Computed values

Compound & Space group & System & experimental value & Method & Remark & Result \\
\hline
monoclinic HfO2 & P21/c & Sc on Hf's site next to Si on Hf's site & - & HSE06 & - & net spin magnetic moment ms at defect charge +2 3 μB; net spin magnetic moment ms at defect charge 0 1 μB; net spin magnetic moment ms at defect charge -1 0 μB; net spin magnetic moment ms at defect charge -2 1 μB \\
(100) cubic antiperovskite Ca3AsN surface & - & a half-occupied layer of Ca2N termination above CaAs, from the bulk band edges & - & HSE06 & - & EA 0.9 eV \\
(101) trirutile magnesium tantalate surface & - & a half-occupied layer of Mg termination above O & - & r2SCAN & - & E_surf 1.4 J/m² \\
Pd13B2 & P-1 & (131) surface, ending in Pd13B2 over Pd13B2 & - & r2SCAN & - & E_surf 1.6 J/m² \\
tetragonal double perovskite Cs2AgAuCl6 & - & neutral Ag vacancy (V_Ag), Ag-rich & - & r2SCAN+rVV10 & - & formation energy without structural relaxation 1.83 eV \\
Sr2Zn2As3 & C2/m & interstitial H, in the growth that favours it most & - & r2SCAN with HSE06 band edges & - & formation energy E_f of the defect with charge +1 for a Fermi level at the top of the valence band 1.22 eV; formation energy E_f of the defect with charge -1 for a Fermi level at the top of the valence band 1.66 eV \\
Pb0.943Cd0.057Se & Fm-3m & random alloy & - & r2SCAN+rVV10 & - & alloy formation energy relative to the end members 4.2 meV atom⁻¹; mixing enthalpy interaction parameter 0.157 eV per shared site; crystallographic density Dx 8.15 g/cc; excess volume over the linear Vegard interpolation between end members 0.1 % \\
open-framework silicon (Si24) & - & substitutional Ga (Ga_Si), site 8f at 0 0.43 0.16 & Si (Fd-3m): defect level above the valence band 0.074 eV (for Ga, acceptor, shallow), defect level above the valence band 0.071 eV (for Ga, acceptor, substitutional) & HSE06 & - & acceptor ionization energy (0/-) 0.03 eV; E_CBM - E(0/-) 1.00 eV \\
3R β-copper(I) thiocyanate & - & S-site As (As_S) & - & r2SCAN with HSE06 band edges & - & number of unpaired electrons in the 0 charge state 1; number of unpaired electrons in the -1 charge state 0.00 \\
ordered AgGaSe0.5S1.5 & C2, No. 5 & - & - & r2SCAN & - & volume 22 Å³ per atom \\
ordered InSb0.125As0.875 & F-43m, No. 216 & dilute solid solution of vanadium & - & r2SCAN+rVV10 & it replaces In & E_sol at the solubility limit 1.25 eV; solute-induced volume change -11.8 Å³ per solute atom; magnetic moment of the solute atom 1.8 μB \\
tetragonal lanthanum vanadate & I41/amd, No. 141 & La-site Zr (Zr_La) & - & r2SCAN with HSE06 band edges & further charges may be stable & number of unpaired electrons in the +1 charge state 0.00; number of unpaired electrons in the 0 charge state 1 \\
tetragonal β-bismuth oxide & - & neutral O vacancy (V_O), site 4d at 0 0.5 0.4, O-rich & - & r2SCAN & - & formation energy E_f 3.1 eV \\
zircon-type ZrSiO4 & - & In_i migration, charge state +3 & - & r2SCAN & - & migration energy (Em) parallel to [0 0 1] 0.32 eV; upper-bound estimate of the three-dimensional migration energy barrier 1.67 eV \\
PaOTeBr & R3m & - & - & HSE06 & - & computed electronic band gap of a single layer 0.95 eV \\
NaSi & C2/c & Na vacancy, site 8f at 0.13 0.09 0.46, in the growth that favours it most & - & r2SCAN with HSE06 band edges & - & formation energy E_f of the defect with charge 0 for a Fermi level at the top of the valence band 1.70 eV; formation energy E_f of the defect with charge -1 for a Fermi level at the top of the valence band 1.75 eV \\
MoSe2 & R3m & - & - & HSE06 & - & computed electronic band gap of a single layer 1.89 eV \\
Na3Cd2AsO6 & C2/m, No. 12 & Cd vacancy (V_Cd), in the growth that favours it most & - & r2SCAN with HSE06 band edges & - & formation energy E_f of the defect with charge +1 for a Fermi level at the top of the valence band 2.68 eV; formation energy E_f of the defect with charge -1 for a Fermi level at the top of the valence band 4.02 eV; formation energy E_f of the defect with charge -2 for a Fermi level at the top of the valence band 5.79 eV \\
(001) Ta2Ge surface & Pnma, No. 62 & Ta termination above Ge & - & r2SCAN & - & E_surf 2.3 J/m² \\
ordered Cd0.25Zn0.75O & Pmn21, No. 31 & O vacancy (V_O), site 2a at 0 0.8 0.13, in the growth that favours it most & - & r2SCAN with HSE06 band edges & further charges may be stable & formation energy ΔEf with the Fermi level at the center of the bandgap 0.23 eV \\
Ca3HgBr8 & R-3m & - & - & r2SCAN+rVV10 & - & exfoliation energy per unit area 10.7 meV/Å^2; exfoliation energy per atom 54 meV atom⁻¹; monolayer IP 7.53 eV \\
Pd3Ga7 & Im-3m, No. 229 & neutral Ga vacancy (V_Ga), site 12d at 0.25 0 0.5, Ga-rich & - & r2SCAN & - & formation energy E_f 1.3 eV \\
BaY2Te4 & Pnma, No. 62 & Y-site Zr (Zr_Y), site 4c at 0.08 0.25 0.9 & - & r2SCAN+rVV10 with HSE06 band edges & further charges may be stable & E(+/0) - E_VBM 1.10 eV; donor ionization energy (+/0) 0.31 eV \\
(001) anti-K2NiF4-type K4OBr2 surface & - & K termination above Br, from the bulk band edges & - & r2SCAN+rVV10 & - & EA 1.3 eV \\